Calculated properties

Compound & Space group & Case & Method & Surface formation energy [J/m^2] \\
\hline
Pd4CuSn & C2/m & (010) surface, 8.6 Å film & PET-MAD-S 1.6 (machine-learned potential) & 1.63 \\